We ran r2SCAN on Na4Np3VS8 (#166) and found that its D(EF) is 0.17 per eV per atom.